Calculations on a defect pair of a La atom occupying a Hf lattice site and an Y atom occupying a Hf lattice site in HfSiO4 (#141) (in its lowest form at each charge) with HSE06 hybrid DFT (remark: the supercell may bias an open shell's anisotropy; not checked against measurements) yield a formation energy change ΔE_form of the defect in charge state 0 for a -1.5% hydrostatic change in cell volume of 590 meV, a formation energy change ΔE_form of the defect in charge state 0 for a +1.5% hydrostatic change in cell volume of -587 meV, a formation energy at -2% (001) biaxial strain relative to the unstrained crystal, q = 0 of 905 meV, a formation energy at +2% (001) biaxial strain relative to the unstrained crystal, q = 0 of -863 meV, a strain-induced shift in formation energy for the lowest-energy defect orientation, uniaxial stress along [100], -1% strain, q = 0 of 210 meV and a strain-induced shift in formation energy for the lowest-energy defect orientation, uniaxial stress along [100], +1% strain, q = 0 of -221 meV.
Calculations on a defect pair of a N atom occupying an O lattice site and a Sc-site vacancy in cubic Sc2O3 (in its lowest form at each charge) with HSE06 hybrid DFT (remark: not checked against measurements) yield a change in defect formation energy at -1.5% volumetric strain under hydrostatic deformation, charge state +4, Fermi level at the VBM of 188 meV, a change in defect formation energy at +1.5% volumetric strain under hydrostatic deformation, charge state +4, Fermi level at the VBM of -210 meV, an E_form(ε = -1%) − E_form(ε = 0), uniaxial σ ∥ [110], q = +4, EF = EV, lowest-energy orientation of 52 meV and an E_form(ε = +1%) − E_form(ε = 0), uniaxial σ ∥ [110], q = +4, EF = EV, lowest-energy orientation of -73 meV.
Calculations on a defect pair of an Al atom occupying a Si lattice site and a P atom occupying a Si lattice site in sinoite (Si2N2O) (in its lowest form at each charge) with HSE06 hybrid DFT (remark: the pair may not be bound; not checked against measurements) yield a change in defect formation energy at -1.5% volumetric strain under hydrostatic deformation, charge state -2, Fermi level at the VBM of 219 meV, a change in defect formation energy at +1.5% volumetric strain under hydrostatic deformation, charge state -2, Fermi level at the VBM of -212 meV, a change in defect formation energy at -2% biaxial strain in the (001) plane for charge state -2, with the Fermi level at the VBM of 612 meV, a change in defect formation energy at +2% biaxial strain in the (001) plane for charge state -2, with the Fermi level at the VBM of -554 meV, a formation energy relative to the unstrained crystal at -1% strain under [100] uniaxial stress, charge -2, Fermi energy at the valence band edge of 80 meV and a formation energy relative to the unstrained crystal at +1% strain under [100] uniaxial stress, charge -2, Fermi energy at the valence band edge of -90 meV.
With HSE06 hybrid DFT, we obtain for a Ga-on-P antisite defect in GaP (in its lowest form at each charge) (remark: not checked against measurements) a change in defect formation energy at -1.5% volumetric strain under hydrostatic deformation, charge state -2, Fermi level at the VBM of 78 meV, a change in defect formation energy at +1.5% volumetric strain under hydrostatic deformation, charge state -2, Fermi level at the VBM of -80 meV, a formation energy relative to the unstrained crystal at -2% biaxial strain in the (001) plane, most stable orientation, defect charge -2, Fermi energy at the valence band edge of -52 meV, a formation energy relative to the unstrained crystal at +2% biaxial strain in the (001) plane, most stable orientation, defect charge -2, Fermi energy at the valence band edge of -405 meV, an E_form(ε = -1%) − E_form(ε = 0), uniaxial σ ∥ [110], q = -2, EF = EV, lowest-energy orientation of -92 meV and an E_form(ε = +1%) − E_form(ε = 0), uniaxial σ ∥ [110], q = -2, EF = EV, lowest-energy orientation of -98 meV.
With HSE06 hybrid DFT, we obtain for a defect pair of a Sb-site vacancy and a H interstitial in GaSb (in its lowest form at each charge) (remark: not checked against measurements) a change in defect formation energy at -1.5% volumetric strain under hydrostatic deformation, charge state +2, Fermi level at the VBM of 90 meV, a change in defect formation energy at +1.5% volumetric strain under hydrostatic deformation, charge state +2, Fermi level at the VBM of -96 meV, a formation energy relative to the unstrained crystal at +2% biaxial strain in the (001) plane, most stable orientation, defect charge +2, Fermi energy at the valence band edge of 101 meV, an E_form(ε = -1%) − E_form(ε = 0), uniaxial σ ∥ [110], q = +2, EF = EV, lowest-energy orientation of 147 meV and an E_form(ε = +1%) − E_form(ε = 0), uniaxial σ ∥ [110], q = +2, EF = EV, lowest-energy orientation of 23 meV.
With HSE06 hybrid DFT, we obtain for a defect pair of a Ge atom occupying an Al lattice site and a S atom occupying a N lattice site in AlN (in its lowest form at each charge) (remark: not checked against measurements) a change in defect formation energy at -1.5% volumetric strain under hydrostatic deformation, charge state -1, Fermi level at the VBM of 437 meV, a change in defect formation energy at +1.5% volumetric strain under hydrostatic deformation, charge state -1, Fermi level at the VBM of -432 meV, a change in defect formation energy at -2% biaxial strain in the (001) plane for charge state -1, with the Fermi level at the VBM of 806 meV, a change in defect formation energy at +2% biaxial strain in the (001) plane for charge state -1, with the Fermi level at the VBM of -896 meV, an E_form(ε = -1%) − E_form(ε = 0), uniaxial σ ∥ [100], q = -1, EF = EV, lowest-energy orientation of 124 meV and an E_form(ε = +1%) − E_form(ε = 0), uniaxial σ ∥ [100], q = -1, EF = EV, lowest-energy orientation of -177 meV.
Calculations on a defect pair of a Si atom occupying a Ga lattice site and a Ga-site vacancy in GaN (in its lowest form at each charge) with HSE06 hybrid DFT (remark: not checked against measurements) yield a change in defect formation energy at -1.5% volumetric strain under hydrostatic deformation, charge state -1, Fermi level at the VBM of -58 meV, a change in defect formation energy at +1.5% volumetric strain under hydrostatic deformation, charge state -1, Fermi level at the VBM of 40 meV, a change in defect formation energy at -2% biaxial strain in the (001) plane for charge state -1, with the Fermi level at the VBM of -208 meV, a change in defect formation energy at +2% biaxial strain in the (001) plane for charge state -1, with the Fermi level at the VBM of -87 meV, an E_form(ε = -1%) − E_form(ε = 0), uniaxial σ ∥ [100], q = -1, EF = EV, lowest-energy orientation of -93 meV and an E_form(ε = +1%) − E_form(ε = 0), uniaxial σ ∥ [100], q = -1, EF = EV, lowest-energy orientation of -46 meV.
Calculations on a defect pair of a N atom occupying an O lattice site and a Sn atom occupying an In lattice site in bixbyite In2O3 (#206) (in its lowest form at each charge) with HSE06 hybrid DFT (remark: the supercell may bias an open shell's anisotropy; not checked against measurements) yield a change in defect formation energy at -1.5% volumetric strain under hydrostatic deformation, charge state +1, Fermi level at the VBM of 5 meV, a change in defect formation energy at +1.5% volumetric strain under hydrostatic deformation, charge state +1, Fermi level at the VBM of -5 meV, a formation energy relative to the unstrained crystal at -2% biaxial strain in the (001) plane, most stable orientation, defect charge +1, Fermi energy at the valence band edge of -32 meV, a formation energy relative to the unstrained crystal at +2% biaxial strain in the (001) plane, most stable orientation, defect charge +1, Fermi energy at the valence band edge of -15 meV, an E_form(ε = -1%) − E_form(ε = 0), uniaxial σ ∥ [110], q = +1, EF = EV, lowest-energy orientation of -14 meV and an E_form(ε = +1%) − E_form(ε = 0), uniaxial σ ∥ [110], q = +1, EF = EV, lowest-energy orientation of -10 meV.
With HSE06 hybrid DFT, we obtain for substitutional Ir in Ge (in its lowest form at each charge) a formation energy change ΔE_form of the defect in charge state 0 for a -1.5% hydrostatic change in cell volume of -24 meV, a formation energy change ΔE_form of the defect in charge state 0 for a +1.5% hydrostatic change in cell volume of 23 meV, a change in defect formation energy at -2% biaxial strain in the (001) plane, most favorable orientation, charge state 0 of -172 meV, a change in defect formation energy at +2% biaxial strain in the (001) plane, most favorable orientation, charge state 0 of -36 meV, a strain-induced shift in formation energy for the lowest-energy defect orientation, uniaxial stress along [110], -1% strain, q = 0 of -36 meV and a strain-induced shift in formation energy for the lowest-energy defect orientation, uniaxial stress along [110], +1% strain, q = 0 of -46 meV.
Calculations on a defect pair of an Y atom occupying a Ca lattice site and a F-site vacancy in α-CaF2 (in its lowest form at each charge) with HSE06 hybrid DFT (remark: the supercell may bias an open shell's anisotropy; not checked against measurements) yield a change in defect formation energy at -1.5% volumetric strain under hydrostatic deformation, charge state +1, Fermi level at the VBM of 0 meV, a change in defect formation energy at +1.5% volumetric strain under hydrostatic deformation, charge state +1, Fermi level at the VBM of -1 meV, a formation energy relative to the unstrained crystal at -2% biaxial strain in the (001) plane, most stable orientation, defect charge +1, Fermi energy at the valence band edge of 55 meV, a formation energy relative to the unstrained crystal at +2% biaxial strain in the (001) plane, most stable orientation, defect charge +1, Fermi energy at the valence band edge of 103 meV, an E_form(ε = -1%) − E_form(ε = 0), uniaxial σ ∥ [110], q = +1, EF = EV, lowest-energy orientation of 6 meV and an E_form(ε = +1%) − E_form(ε = 0), uniaxial σ ∥ [110], q = +1, EF = EV, lowest-energy orientation of 13 meV.
With HSE06 hybrid DFT, we obtain for a defect pair of a C atom occupying an Al lattice site and a La atom occupying an Al lattice site in alpha-Al2O3 (in its lowest form at each charge) (remark: not checked against measurements) a change in defect formation energy at -1.5% volumetric strain under hydrostatic deformation, charge state +1, Fermi level at the VBM of 481 meV, a change in defect formation energy at +1.5% volumetric strain under hydrostatic deformation, charge state +1, Fermi level at the VBM of -484 meV, a change in defect formation energy at -2% biaxial strain in the (001) plane for charge state +1, with the Fermi level at the VBM of 1025 meV, a change in defect formation energy at +2% biaxial strain in the (001) plane for charge state +1, with the Fermi level at the VBM of -830 meV, an E_form(ε = -1%) − E_form(ε = 0), uniaxial σ ∥ [100], q = +1, EF = EV, lowest-energy orientation of 148 meV and an E_form(ε = +1%) − E_form(ε = 0), uniaxial σ ∥ [100], q = +1, EF = EV, lowest-energy orientation of -183 meV.
With HSE06 hybrid DFT, we obtain for a defect pair of a N atom occupying an O lattice site and a Ti atom occupying a Mg lattice site in MgO (in its lowest form at each charge) (remark: not checked against measurements) a change in defect formation energy at -1.5% volumetric strain under hydrostatic deformation, charge state +1, Fermi level at the VBM of 41 meV, a change in defect formation energy at +1.5% volumetric strain under hydrostatic deformation, charge state +1, Fermi level at the VBM of -38 meV, a formation energy relative to the unstrained crystal at -2% biaxial strain in the (001) plane, most stable orientation, defect charge +1, Fermi energy at the valence band edge of 129 meV, a formation energy relative to the unstrained crystal at +2% biaxial strain in the (001) plane, most stable orientation, defect charge +1, Fermi energy at the valence band edge of -39 meV, an E_form(ε = -1%) − E_form(ε = 0), uniaxial σ ∥ [110], q = +1, EF = EV, lowest-energy orientation of 50 meV and an E_form(ε = +1%) − E_form(ε = 0), uniaxial σ ∥ [110], q = +1, EF = EV, lowest-energy orientation of 29 meV.
Calculations on a Cr atom occupying a Sn lattice site in rutile SnO2 (#136) (in its lowest form at each charge) with HSE06 hybrid DFT (remark: the spin is unsure; the supercell may bias an open shell's anisotropy; not checked against measurements) yield a change in defect formation energy at -1.5% volumetric strain under hydrostatic deformation, charge state +1, Fermi level at the VBM of -195 meV, a change in defect formation energy at +1.5% volumetric strain under hydrostatic deformation, charge state +1, Fermi level at the VBM of 174 meV, a change in defect formation energy at -2% biaxial strain in the (001) plane for charge state +1, with the Fermi level at the VBM of -326 meV, a change in defect formation energy at +2% biaxial strain in the (001) plane for charge state +1, with the Fermi level at the VBM of 173 meV, a formation energy relative to the unstrained crystal at -1% strain under [100] uniaxial stress, charge +1, Fermi energy at the valence band edge of -30 meV and a formation energy relative to the unstrained crystal at +1% strain under [100] uniaxial stress, charge +1, Fermi energy at the valence band edge of 25 meV.
With HSE06 hybrid DFT, we obtain for a defect pair of a Be atom occupying a B lattice site and a C atom occupying a N lattice site in BN (#216) (in its lowest form at each charge) (remark: not checked against measurements) a change in defect formation energy at -1.5% volumetric strain under hydrostatic deformation, charge state -1, Fermi level at the VBM of 181 meV, a change in defect formation energy at +1.5% volumetric strain under hydrostatic deformation, charge state -1, Fermi level at the VBM of -181 meV, a formation energy relative to the unstrained crystal at -2% biaxial strain in the (001) plane, most stable orientation, defect charge -1, Fermi energy at the valence band edge of 243 meV, a formation energy relative to the unstrained crystal at +2% biaxial strain in the (001) plane, most stable orientation, defect charge -1, Fermi energy at the valence band edge of -581 meV, an E_form(ε = -1%) − E_form(ε = 0), uniaxial σ ∥ [110], q = -1, EF = EV, lowest-energy orientation of 14 meV and an E_form(ε = +1%) − E_form(ε = 0), uniaxial σ ∥ [110], q = -1, EF = EV, lowest-energy orientation of -164 meV.
Calculations on a Ni atom occupying an Al lattice site in AlAs (in its lowest form at each charge) with HSE06 hybrid DFT (remark: not checked against measurements) yield a change in defect formation energy at -1.5% volumetric strain under hydrostatic deformation, charge state -2, Fermi level at the VBM of -13 meV, a change in defect formation energy at +1.5% volumetric strain under hydrostatic deformation, charge state -2, Fermi level at the VBM of 8 meV, a formation energy relative to the unstrained crystal at -2% biaxial strain in the (001) plane, most stable orientation, defect charge -2, Fermi energy at the valence band edge of -183 meV, a formation energy relative to the unstrained crystal at +2% biaxial strain in the (001) plane, most stable orientation, defect charge -2, Fermi energy at the valence band edge of -278 meV, an E_form(ε = -1%) − E_form(ε = 0), uniaxial σ ∥ [110], q = -2, EF = EV, lowest-energy orientation of -138 meV and an E_form(ε = +1%) − E_form(ε = 0), uniaxial σ ∥ [110], q = -2, EF = EV, lowest-energy orientation of -68 meV.
With HSE06 hybrid DFT, we obtain for a defect pair of a Sn atom occupying a Si lattice site and a native O interstitial in alpha-quartz SiO2 (in its lowest form at each charge) (remark: not checked against measurements) a formation energy change ΔE_form of the defect in charge state 0 for a -1.5% hydrostatic change in cell volume of 81 meV, a formation energy change ΔE_form of the defect in charge state 0 for a +1.5% hydrostatic change in cell volume of -72 meV, a formation energy at -2% (001) biaxial strain relative to the unstrained crystal, q = 0 of 152 meV, a formation energy at +2% (001) biaxial strain relative to the unstrained crystal, q = 0 of -133 meV, a strain-induced shift in formation energy for the lowest-energy defect orientation, uniaxial stress along [100], -1% strain, q = 0 of 14 meV and a strain-induced shift in formation energy for the lowest-energy defect orientation, uniaxial stress along [100], +1% strain, q = 0 of -48 meV.
Calculations on a defect pair of substitutional In and substitutional Te in Si (in its lowest form at each charge) with HSE06 hybrid DFT yield a formation energy change ΔE_form of the defect in charge state 0 for a -1.5% hydrostatic change in cell volume of 207 meV, a formation energy change ΔE_form of the defect in charge state 0 for a +1.5% hydrostatic change in cell volume of -204 meV, a strain-induced shift in formation energy for the lowest-energy defect orientation, uniaxial stress along [110], -1% strain, q = 0 of 53 meV and a strain-induced shift in formation energy for the lowest-energy defect orientation, uniaxial stress along [110], +1% strain, q = 0 of -120 meV.
With HSE06 hybrid DFT, we obtain for a defect pair of a B atom occupying a Si lattice site and a Ga atom occupying a Si lattice site in 4H-SiC (#186) (in its lowest form at each charge) (remark: not checked against measurements) a change in defect formation energy at -1.5% volumetric strain under hydrostatic deformation, charge state -1, Fermi level at the VBM of -44 meV, a change in defect formation energy at +1.5% volumetric strain under hydrostatic deformation, charge state -1, Fermi level at the VBM of 39 meV, a change in defect formation energy at -2% biaxial strain in the (001) plane for charge state -1, with the Fermi level at the VBM of -269 meV, a change in defect formation energy at +2% biaxial strain in the (001) plane for charge state -1, with the Fermi level at the VBM of 16 meV, an E_form(ε = -1%) − E_form(ε = 0), uniaxial σ ∥ [100], q = -1, EF = EV, lowest-energy orientation of -124 meV and an E_form(ε = +1%) − E_form(ε = 0), uniaxial σ ∥ [100], q = -1, EF = EV, lowest-energy orientation of -33 meV.
Calculations on a defect pair of a Be atom occupying an In lattice site and a S atom occupying a P lattice site in InP (in its lowest form at each charge) with HSE06 hybrid DFT yield a formation energy change ΔE_form of the defect in charge state 0 for a -1.5% hydrostatic change in cell volume of -160 meV, a formation energy change ΔE_form of the defect in charge state 0 for a +1.5% hydrostatic change in cell volume of 150 meV, a change in defect formation energy at -2% biaxial strain in the (001) plane, most favorable orientation, charge state 0 of -201 meV, a change in defect formation energy at +2% biaxial strain in the (001) plane, most favorable orientation, charge state 0 of 182 meV, a strain-induced shift in formation energy for the lowest-energy defect orientation, uniaxial stress along [110], -1% strain, q = 0 of -52 meV and a strain-induced shift in formation energy for the lowest-energy defect orientation, uniaxial stress along [110], +1% strain, q = 0 of 42 meV.
Calculations on a defect pair of a Ge atom occupying a La lattice site and a native O interstitial in hexagonal La2O3 (in its lowest form at each charge) with HSE06 hybrid DFT (remark: the pair may not be bound; not checked against measurements) yield a change in defect formation energy at -1.5% volumetric strain under hydrostatic deformation, charge state +1, Fermi level at the VBM of 7 meV, a change in defect formation energy at +1.5% volumetric strain under hydrostatic deformation, charge state +1, Fermi level at the VBM of -17 meV, a change in defect formation energy at -2% biaxial strain in the (001) plane for charge state +1, with the Fermi level at the VBM of -397 meV, a change in defect formation energy at +2% biaxial strain in the (001) plane for charge state +1, with the Fermi level at the VBM of 358 meV, an E_form(ε = -1%) − E_form(ε = 0), uniaxial σ ∥ [100], q = +1, EF = EV, lowest-energy orientation of -40 meV and an E_form(ε = +1%) − E_form(ε = 0), uniaxial σ ∥ [100], q = +1, EF = EV, lowest-energy orientation of -37 meV.
Calculations on Nb on Zr's site next to interstitial H in monoclinic ZrO2 (P21/c) (in its lowest form at each charge) with HSE06 hybrid DFT (remark: the supercell may bias an open shell's anisotropy; not checked against measurements) yield a change in defect formation energy at -1.5% volumetric strain under hydrostatic deformation, charge state +1, Fermi level at the VBM of -41 meV, a change in defect formation energy at +1.5% volumetric strain under hydrostatic deformation, charge state +1, Fermi level at the VBM of 14 meV, a change in defect formation energy at -2% biaxial strain in the (001) plane for charge state +1, with the Fermi level at the VBM of -40 meV, a change in defect formation energy at +2% biaxial strain in the (001) plane for charge state +1, with the Fermi level at the VBM of -10 meV, a formation energy relative to the unstrained crystal at -1% strain under [100] uniaxial stress, charge +1, Fermi energy at the valence band edge of -28 meV and a formation energy relative to the unstrained crystal at +1% strain under [100] uniaxial stress, charge +1, Fermi energy at the valence band edge of 20 meV.
With HSE06 hybrid DFT, we obtain for a defect pair of a Mg atom occupying a Hf lattice site and a Sc atom occupying a Hf lattice site in monoclinic HfO2 (#14) (in its lowest form at each charge) (remark: not checked against measurements) a change in defect formation energy at -1.5% volumetric strain under hydrostatic deformation, charge state -1, Fermi level at the VBM of 8 meV, a change in defect formation energy at +1.5% volumetric strain under hydrostatic deformation, charge state -1, Fermi level at the VBM of 25 meV, a change in defect formation energy at -2% biaxial strain in the (001) plane for charge state -1, with the Fermi level at the VBM of 20 meV, a change in defect formation energy at +2% biaxial strain in the (001) plane for charge state -1, with the Fermi level at the VBM of -64 meV, a formation energy relative to the unstrained crystal at -1% strain under [100] uniaxial stress, charge -1, Fermi energy at the valence band edge of 64 meV and a formation energy relative to the unstrained crystal at +1% strain under [100] uniaxial stress, charge -1, Fermi energy at the valence band edge of -61 meV.
With HSE06 hybrid DFT, we obtain for F on O's site next to a vacancy of O in ZrSiO4 (I41/amd) (in its lowest form at each charge) (remark: not checked against measurements) a change in defect formation energy at -1.5% volumetric strain under hydrostatic deformation, charge state +3, Fermi level at the VBM of 108 meV, a change in defect formation energy at +1.5% volumetric strain under hydrostatic deformation, charge state +3, Fermi level at the VBM of -119 meV, a change in defect formation energy at -2% biaxial strain in the (001) plane for charge state +3, with the Fermi level at the VBM of 165 meV, a change in defect formation energy at +2% biaxial strain in the (001) plane for charge state +3, with the Fermi level at the VBM of -184 meV, an E_form(ε = -1%) − E_form(ε = 0), uniaxial σ ∥ [100], q = +3, EF = EV, lowest-energy orientation of 2 meV and an E_form(ε = +1%) − E_form(ε = 0), uniaxial σ ∥ [100], q = +3, EF = EV, lowest-energy orientation of -91 meV.
Calculations on a defect pair of an As-on-Ga antisite defect and a Be atom occupying a Ga lattice site in GaAs (in its lowest form at each charge) with HSE06 hybrid DFT yield a formation energy change ΔE_form of the defect in charge state 0 for a -1.5% hydrostatic change in cell volume of -46 meV, a formation energy change ΔE_form of the defect in charge state 0 for a +1.5% hydrostatic change in cell volume of 42 meV, a change in defect formation energy at -2% biaxial strain in the (001) plane, most favorable orientation, charge state 0 of -84 meV, a change in defect formation energy at +2% biaxial strain in the (001) plane, most favorable orientation, charge state 0 of 53 meV, a strain-induced shift in formation energy for the lowest-energy defect orientation, uniaxial stress along [110], -1% strain, q = 0 of -27 meV and a strain-induced shift in formation energy for the lowest-energy defect orientation, uniaxial stress along [110], +1% strain, q = 0 of 5 meV.
With GGA-PBEsol, we obtain for substitutional Rh in Pt (remark: this method missed its lab check) a formation energy change ΔE_form for a -1.5% hydrostatic change in cell volume of -42 meV, a formation energy change ΔE_form for a +1.5% hydrostatic change in cell volume of 39 meV, a change in defect formation energy at -2% biaxial strain in the (111) plane of -35 meV, a change in defect formation energy at +2% biaxial strain in the (111) plane of 47 meV, a formation energy change ΔE_form (uniaxial stress ∥ [100], -1% strain) of -4 meV and a formation energy change ΔE_form (uniaxial stress ∥ [100], +1% strain) of 5 meV.
With HSE06 hybrid DFT, we obtain for a defect pair of an Ag atom occupying a Zn lattice site and a Na atom occupying a Zn lattice site in zincblende ZnS (#216) (in its lowest form at each charge) (remark: the pair may not be bound; not checked against measurements) a change in defect formation energy at -1.5% volumetric strain under hydrostatic deformation, charge state -2, Fermi level at the VBM of 141 meV, a change in defect formation energy at +1.5% volumetric strain under hydrostatic deformation, charge state -2, Fermi level at the VBM of -143 meV, a formation energy relative to the unstrained crystal at -2% biaxial strain in the (001) plane, most stable orientation, defect charge -2, Fermi energy at the valence band edge of -10 meV, a formation energy relative to the unstrained crystal at +2% biaxial strain in the (001) plane, most stable orientation, defect charge -2, Fermi energy at the valence band edge of -377 meV, an E_form(ε = -1%) − E_form(ε = 0), uniaxial σ ∥ [110], q = -2, EF = EV, lowest-energy orientation of -64 meV and an E_form(ε = +1%) − E_form(ε = 0), uniaxial σ ∥ [110], q = -2, EF = EV, lowest-energy orientation of -98 meV.
With HSE06 hybrid DFT, we obtain for a vacancy of Cd next to a vacancy of Cd in zinc-blende CdTe (F-43m) (in its lowest form at each charge) (remark: not checked against measurements) a change in defect formation energy at -1.5% volumetric strain under hydrostatic deformation, charge state -2, Fermi level at the VBM of -152 meV, a change in defect formation energy at +1.5% volumetric strain under hydrostatic deformation, charge state -2, Fermi level at the VBM of 113 meV, a formation energy relative to the unstrained crystal at -2% biaxial strain in the (001) plane, most stable orientation, defect charge -2, Fermi energy at the valence band edge of -368 meV, a formation energy relative to the unstrained crystal at +2% biaxial strain in the (001) plane, most stable orientation, defect charge -2, Fermi energy at the valence band edge of -140 meV, an E_form(ε = -1%) − E_form(ε = 0), uniaxial σ ∥ [110], q = -2, EF = EV, lowest-energy orientation of -157 meV and an E_form(ε = +1%) − E_form(ε = 0), uniaxial σ ∥ [110], q = -2, EF = EV, lowest-energy orientation of -37 meV.
With HSE06 hybrid DFT, we obtain for a defect pair of a W atom occupying a Hf lattice site and an O-site vacancy in HfZrO4 (#7) (an ordered alloy, in its lowest form at each charge) (remark: not checked against measurements) a change in defect formation energy at -1.5% volumetric strain under hydrostatic deformation, charge state +4, Fermi level at the VBM of 16 meV, a change in defect formation energy at +1.5% volumetric strain under hydrostatic deformation, charge state +4, Fermi level at the VBM of -45 meV, a change in defect formation energy at -2% biaxial strain in the (001) plane for charge state +4, with the Fermi level at the VBM of 180 meV, a change in defect formation energy at +2% biaxial strain in the (001) plane for charge state +4, with the Fermi level at the VBM of -310 meV, a formation energy relative to the unstrained crystal at -1% strain under [100] uniaxial stress, charge +4, Fermi energy at the valence band edge of 100 meV and a formation energy relative to the unstrained crystal at +1% strain under [100] uniaxial stress, charge +4, Fermi energy at the valence band edge of -113 meV.
With HSE06 hybrid DFT, we obtain for substitutional Hf in diamond (C) (in its lowest form at each charge) a change in defect formation energy at -1.5% volumetric strain under hydrostatic deformation, charge state +1, Fermi level at the VBM of 691 meV, a change in defect formation energy at +1.5% volumetric strain under hydrostatic deformation, charge state +1, Fermi level at the VBM of -675 meV, a formation energy relative to the unstrained crystal at -2% biaxial strain in the (001) plane, most stable orientation, defect charge +1, Fermi energy at the valence band edge of 1686 meV, a formation energy relative to the unstrained crystal at +2% biaxial strain in the (001) plane, most stable orientation, defect charge +1, Fermi energy at the valence band edge of -1421 meV, an E_form(ε = -1%) − E_form(ε = 0), uniaxial σ ∥ [110], q = +1, EF = EV, lowest-energy orientation of 299 meV and an E_form(ε = +1%) − E_form(ε = 0), uniaxial σ ∥ [110], q = +1, EF = EV, lowest-energy orientation of -508 meV.
With RPBE, we obtain for Re on Co's site in Co (Fm-3m) (remark: this method missed its lab check) a formation energy change ΔE_form for a -1.5% hydrostatic change in cell volume of 75 meV, a formation energy change ΔE_form for a +1.5% hydrostatic change in cell volume of -67 meV, a change in defect formation energy at -2% biaxial strain in the (111) plane of 165 meV, a change in defect formation energy at +2% biaxial strain in the (111) plane of -107 meV, a formation energy change ΔE_form (uniaxial stress ∥ [100], -1% strain) of 14 meV and a formation energy change ΔE_form (uniaxial stress ∥ [100], +1% strain) of -12 meV.
Calculations on a defect pair of a Ca atom occupying an Y lattice site and an O-site vacancy in C-type Y2O3 (in its lowest form at each charge) with HSE06 hybrid DFT (remark: not checked against measurements) yield a change in defect formation energy at -1.5% volumetric strain under hydrostatic deformation, charge state +1, Fermi level at the VBM of 47 meV, a change in defect formation energy at +1.5% volumetric strain under hydrostatic deformation, charge state +1, Fermi level at the VBM of -56 meV, a formation energy relative to the unstrained crystal at -2% biaxial strain in the (001) plane, most stable orientation, defect charge +1, Fermi energy at the valence band edge of 28 meV, a formation energy relative to the unstrained crystal at +2% biaxial strain in the (001) plane, most stable orientation, defect charge +1, Fermi energy at the valence band edge of -91 meV, an E_form(ε = -1%) − E_form(ε = 0), uniaxial σ ∥ [110], q = +1, EF = EV, lowest-energy orientation of -2 meV and an E_form(ε = +1%) − E_form(ε = 0), uniaxial σ ∥ [110], q = +1, EF = EV, lowest-energy orientation of -26 meV.
With HSE06 hybrid DFT, we obtain for a Bi atom occupying a B lattice site in cubic BAs (in its lowest form at each charge) (remark: not checked against measurements) a change in defect formation energy at -1.5% volumetric strain under hydrostatic deformation, charge state +1, Fermi level at the VBM of 394 meV, a change in defect formation energy at +1.5% volumetric strain under hydrostatic deformation, charge state +1, Fermi level at the VBM of -383 meV, a formation energy relative to the unstrained crystal at -2% biaxial strain in the (001) plane, most stable orientation, defect charge +1, Fermi energy at the valence band edge of 898 meV, a formation energy relative to the unstrained crystal at +2% biaxial strain in the (001) plane, most stable orientation, defect charge +1, Fermi energy at the valence band edge of -595 meV, an E_form(ε = -1%) − E_form(ε = 0), uniaxial σ ∥ [110], q = +1, EF = EV, lowest-energy orientation of 256 meV and an E_form(ε = +1%) − E_form(ε = 0), uniaxial σ ∥ [110], q = +1, EF = EV, lowest-energy orientation of -155 meV.